First-principles data

At the B3LYP-D4/C-PCM with no outer waters level, aqueous [Co(C6H5O)(H2O)5]⁺ (octahedral, quartet, ligand bound by 1 phenolic O; ligand, in any protonation state: phenolate) shows a highest harmonic wavenumber of 3831 cm-1.
According to ωB97M-V//ωB97X-D3(BJ), gaseous MoCl5(SMe) (name: pentachloro(methanethiolato)molybdenum) has a Mo 4d share of the extra electron's orbital in the relaxed anion of 62 %, a Cl 3p share of the extra electron's orbital in the relaxed anion of 32 % and a root-mean-square radius of the extra electron's orbital in the relaxed anion of 1.8 Å.
According to r²SCAN-D4//ωB97X-D3(BJ), the gas-phase formation of Ga(NH$_{2}$NH)F$_{2}$ and HF from GaF$_{3}$ and N$_{2}$H$_{4}$ by protonolysis has a reaction enthalpy at 298 K of 31.2 kJ/mol.
According to HSE06 on r²SCAN+rVV10 geometries, a freestanding HfO$_{2}$ membrane with (100) faces and 6 cation layers, derived from the polar oIII polymorph (Pca2_1) (polar axis c, with 1 × (O replaced by NH) on each face per 25 Å² cell) (remark: not checked against measurements; sensitive to the arrangement of H; the k-mesh can miss a band edge) has an ionisation energy (mean of both faces) of 6.34 eV, an electron affinity (mean of both faces) of 1.99 eV and a theoretical band gap (counting any surface states) of 4.3 eV.
At the r²SCAN + T-matrix and Boltzmann transport level, phosphorus replacing oxygen in alpha-gallium(III) oxide (charge -1, no free-carrier scattering, 1e20 defects/cm³, 300 K, relaxation-time approximation) (remark: this method missed its lab check on dopants that give free carriers; the defect's scattering is probably a little low) shows a phonon frequency (below which 50% of the heat is carried) of 2.3 THz and a phonon mean free path (below which 50% of the heat is carried) of 60 nm.
According to r²SCAN+rVV10 on rev-vdW-DF2 geometries, an ordered monolayer of the thiol C4H10S (R-SH → RS* + ½ H2, R = butyl) on bare Pt(111) (4.28 molecules per nm², 2 per cell) (remark: this kind of calculation missed its lab check; such changes were mostly too negative) has a change in work function on coating of -2.22 eV.
At the scalar-relativistic LDA level, the Zr–Pb pair (neutral atoms, isolated) (lowest electronic state found, relative to the separate atoms) (remark: not checked against measurements) shows an interaction energy (0.35 Å apart) of 10973.7 eV, an interaction energy (0.4 Å apart) of 7556.2 eV, an interaction energy (0.45 Å apart) of 5287.5 eV, an interaction energy (0.5 Å apart) of 3782.8 eV, an interaction energy (0.6 Å apart) of 2084.4 eV and an interaction energy (0.7 Å apart) of 1223.2 eV.
According to B2GP-PLYP-D3(BJ)//ωB97X-D3(BJ), the electron-induced cleavage of a free MoO$_{2}$Cl(NH$_{2}$) molecule into neutral MoO$_{2}$Cl, the NH$_{2}$⁺ fragment ion and 2 outgoing electrons (remark: not checked against measurements) has a thermochemical threshold energy at 0 K of 15.11 eV.
According to DFT-LDA, Hf$_{0.5}$Zr$_{0.5}$O$_{2}$ + 6.25 at.% Y (cation basis), orthorhombic Pbca, antipolar, with 1.56% of O sites empty to balance the dopant charge (clamped to the polar phase's (001) plane at +3% biaxial strain, in its own lowest orientation, one quasi-random Hf15Zr15Y2O63 cell) (remark: not checked against measurements) has a theoretical band gap (counting any defect levels) of 3.5 eV.
According to transition-state theory with Eckart tunneling on CCSD(T)//ωB97X-D3(BJ), the gas-phase abstraction MoOCl3 + H → MoOCl2 + HCl (remark: not checked against measurements; its basis overbinds saddles with such heavy atoms, so the barrier is probably too low) has a log10 of the rate constant in cm³ molecule⁻¹ s⁻¹ (100 °C, high-pressure limit) of -13.9, a log10 of the rate constant in cm³ molecule⁻¹ s⁻¹ (200 °C, high-pressure limit) of -13.2, a log10 of the rate constant in cm³ molecule⁻¹ s⁻¹ (300 °C, high-pressure limit) of -12.7 and a log10 of the rate constant in cm³ molecule⁻¹ s⁻¹ (400 °C, high-pressure limit) of -12.4.
At the B2GP-PLYP-D3(BJ)//ωB97X-D3(BJ) level, the reaction FeBr(CO)$_{2}$(g) → FeBr(CO)(g) + CO(g) (remark: not checked against measurements; a ground state's spin is unsure; spin-contaminated) shows a bond dissociation energy at 0 K of 0.49 eV.
According to PBEsol ΔSCF on r²SCAN+rVV10 geometries, a C atom (in C2H5Al; bonded to 3 H and C) of reacted AlEt3 (split into C2H5Al (on O) and 2 × C2H5 (on Al)) on clean α-Al$_{2}$O$_{3}$(0001) (coverage 0.73 per nm²) (remark: its lab check passed, but had no case like this; other products may be lower) has a core-level C 1s binding energy (from the vacuum level of the adsorbate-free surface, calibrated to one measured line) of 288.95 eV.
At the RPBE level, a regular In–O bond near the a-SiO$_{2}$/a-InGaZnO$_{4}$ interface (model 2) (0.2 Å into the amorphous SiO2 from interface 2, total charge 0, reaction: In-O + H2 → In-H + H-O) (remark: one path at one site in one model; may include a change elsewhere in the stack; not checked against measurements) shows a forward barrier of 1.21 eV, a reverse barrier of 0.27 eV and a reaction energy (final less initial state) of 0.94 eV.
At the HSE06 hybrid DFT level, an O vacancy in the interfacial region of orthorhombic Hf$_{0.5}$Zr$_{0.5}$O$_{2}$(100) on amorphous SiO$_{2}$ (5.7 Å into the amorphous SiO2 from interface 1, at a site bonded to 2 Si) (remark: one site in one model; shallow levels aren't counted; includes a wider rearrangement of the stack) shows a stable charge with the Fermi level at the VBM of orthorhombic Hf0.5Zr0.5O2 of 2 e and a stable charge with the Fermi level at the CBM of orthorhombic Hf0.5Zr0.5O2 of 0.00 e.
At the a mean-field microkinetic model on RPBE//rev-vdW-DF2 (worse than guessing on published processes) level, thermal ALD of RuAl on Al-terminated RuAl(100) from Ru(chd)(CO)3, then Al(CH3CH(CH2)CH3)3 (doses: 10 Pa for 2 s then 100 Pa for 10 s, with 5 s purges, chd: 1,3-cyclohexadiene) (remark: this model missed its lab check; growth from the precursor alone may be false; the model has no sink for the precursor's carbon, so any that stays limits growth; no growth of RuAl; that may be false, as this functional puts deposition too far uphill) shows a net Al growth per cycle (400 °C) of 0.00 atoms/nm² and a net Ru growth per cycle (400 °C) of 0.00 atoms/nm².
At the r²SCAN+rVV10 level, the reaction Si-N + H2O → Si-OH + H-N of one molecule with one Si-N bond in hydrogenated amorphous silicon carbonitride (SiCN:H) with 39% H (modelled as Si36N22C28H54) (at one 1.75 Å bond picked for a low transition state, with the attacked Si bonded to 1 H and 3 N, and the leaving N to 3 Si at angles of 113° and 122° to the bond, with the molecule beside it, before it reacts) (remark: the glass is a bond-switching model) shows a distance from the attacked Si to the leaving N of 1.75 Å, a distance from the attacked Si to the molecule's O of 3.35 Å, a distance from the molecule's O to the transferred H of 0.97 Å and a distance from the leaving N to the transferred H of 3.07 Å.